magnesium iodide in R$\bar{3}$m, No. 166, two-dimensional crystal, 2-layer-thick film by MS1 => VBM depth below vacuum 6.7 eV
GaRhV$_{2}$ (100) surface in I4/mmm, No. 139, film thickness 8.2 Å by HSE06 => workfunction 4.5 eV
ZnCoRhMn in F$\bar{4}$3m, No. 216, neutral Co on the Zn site, 32-atom host supercell, chemical potentials taken from the elemental phases by MACE-MPA-0 (machine-learned potential) => formation enthalpy 0.9 eV
MoRb₂O₂S₂(001) surface in C2/c, 12.7 Å thick by PBEsol => calculated min. direct gap 2.405 eV
Mo$_{2}$Nb$_{5}$Ti$_{5}$ in C2/m, No. 12, neutral Ti on the Nb site (next to 4 Nb and 10 Ti), 36-atom host supercell, chemical potentials taken from the elemental phases by HSE06 (remark: doubtful: it includes the strain energy of another functional's geometry) => formation enthalpy 0.2 eV
Ge$_{2}$Si$_{2}$C in Cm, No. 8, neutral Ge vacancy defect (next to 1 C), calculated in a cell of 50 atoms by r2SCAN (remark: doubtful: the result may have an error that comes from the set-up or the analysis) => average outward displacement of the defect's nearest neighbors 0.212 angstrom
Pt$_{16}$Ni$_{2}$Nb$_{9}$ in Immm, No. 71, pair in the close arrangement by AM05 (remark: doubtful: it includes the strain energy of another functional's geometry) => defect–defect interaction energy (negative if attractive) 0.107 eV
Ti2NbTa2C5 in R-3m, Mg substituting for Ti, 1 in 8 by HSEsol => electronic DOS in a window of about ±0.4 eV centered on the Fermi energy 0.216 states/eV per atom
Zn$_{2}$IrMg$_{2}$ in C2/c, No. 15, In substitutional on Zn, 1 out of 12 by r2SCAN+rVV10 => ΔE$_{sub}$ 0.2 eV
Cu$_{2}$NiCo$_{2}$ (10$\bar{1}$1) surface in R$\bar{3}$m, No. 166, film thickness 4.3 Å by PET-OMat-S (machine-learned potential) => surface formation energy 2.1 J m⁻²
AlAg$_{2}$BO$_{4}$ (100) surface in I$\bar{4}$, No. 82, film thickness 4.8 Å by LDA => calculated E$_{g}$ 1.7 eV
PbMg$_{2}$SiP$_{4}$ in I$\bar{4}$, No. 82 by HSE06 => formation energy -0.3 eV per atom
Ni$_{5}$PtFe$_{2}$ in R3m, No. 160, Ru substitutional on Fe (next to 6 Fe and 6 Ni), x_Ru = 25% by r2SCAN => cell parameter a 2.578 angstrom, lattice constant c 49.40 angstrom, avg. dopant–NN distance (12 neighbors) 2.572 angstrom, relative change in volume per atom 1.054 %
InB4PSb4 in I-4, neutral Sb vacancy, 30-atom cell, from the pure elements by LAK (remark: doubtful: it includes the strain energy of another functional's geometry) => formation enthalpy 1.0 eV
CaSrGe in F$\bar{4}$3m, No. 216 by HSE06 => calculated min. direct gap 0.922 eV
Ga$_{2}$S$_{2}$Te in I4$_{1}$md, No. 109, Sn substitutional on S, 1 out of 16 by M08-SO => calculated widest band gap in the vicinity of the Fermi level 3.918 eV, calculated gap between the highest occupied and lowest unoccupied levels 3.918 eV
Pd$_{2}$PtFe$_{3}$ (110) surface in Pmmm, No. 47, film thickness 8.7 Å by HSE06 => electronic DOS in a window of about ±0.2 eV centered on the Fermi energy 0.308 states/eV per atom, spin polarization near the Fermi level -25.16 %, largest single-site spin moment (m$_{max}$) 3.560 μ_B
Ti5Ru6Zn in C2/m, Nb substituting for Ti (site 2 of 3), 1 in 10 by HSE06 (remark: doubtful: it includes the strain energy of another functional's geometry) => ΔE$_{sub}$ 0.4 eV
ZnCu$_{2}$Y in Pnma, No. 62 by LDA (remark: doubtful: it includes the strain energy of another functional's geometry) => formation energy -0.3 eV per atom
Ga$_{5}$Mn in I4/mcm, No. 140, Zn substitutional on Ga (9-fold site), 1 out of 20 by PBEsol+DMFT => maximum dynamically screened moment of a d shell in the paramagnetic state 2.239 μ_B, highest instantaneous on-site magnetic moment of the d electrons 2.765 μ_B
In$_{2}$Pd in I4/mcm, No. 140 by v2-sregTM (remark: doubtful) => electronic DOS in a window of about ±0.2 eV centered on the Fermi energy 0.368 states/eV per atom
Ga$_{2}$Ir (10$\bar{1}$0) surface in P$\bar{6}$2m, No. 189, film thickness 6.1 Å by HISS => calculated E$_{g}$ 0.0 eV
Co$_{5}$V in C2/m, No. 12 by r2SCAN (remark: doubtful) => net magnetic moment μ 1.1 μ_B/atom
Sn$_{2}$HfS$_{6}$ in P$\bar{3}$1m, No. 162, two-dimensional crystal, 2-layer-thick film by rVV10 (remark: doubtful: the cells may differ in a second way, such as a distortion that only some of them made, so their differences needn't come from the stated change) => conduction band minimum below the vacuum level 6.1 eV
MgBaNa$_{2}$P$_{2}$O$_{8}$ in P$\bar{3}$, No. 147, S substitutional on O (5-fold site), 1 out of 24 by TM (remark: doubtful: it includes the strain energy of another functional's geometry) => ΔE$_{sub}$ 3.2 eV
NbMo3 in Fm-3m, (110) surface, 6.7 Å film by PBEsol => surface formation energy 3.1 J m⁻²
germanium diselenide in I$\bar{4}$2d, No. 122, Pb substitutional on Ge, 1 out of 10 by HISS => calculated widest band gap in the vicinity of the Fermi level 2.154 eV, calculated gap between the highest occupied and lowest unoccupied levels 2.154 eV [experimental value: undoped GeSe2 (amorphous): optical gap = 2.2 eV (optical absorption)]
La5SnTe4 in I4/m, (110) surface, 14.4 Å film by MACE-MPA-0 (machine-learned potential) => surface formation energy 0.6 J m⁻²
YHBrI in P63mc, sheet, 3 layers by HSE06+D3 => calculated E$_{g}$ 4.0 eV
indium bismuthide in P4/nmm, No. 129, Pt substitutional on In, 1 out of 16 by PBEsol => electronic DOS in a window of about ±0.4 eV centered on the Fermi energy 0.422 states/eV per atom
potassium hexafluoroarsenate (010) surface in C2/m, No. 12, film thickness 15.4 Å by LDA => conduction band minimum below the vacuum level 4.4 eV
Sn$_{2}$HfS$_{3}$Se$_{3}$ in R3, No. 146, two-dimensional crystal, number of layers: 1 by HSEsol (remark: doubtful) => conduction band minimum below the vacuum level 5.5 eV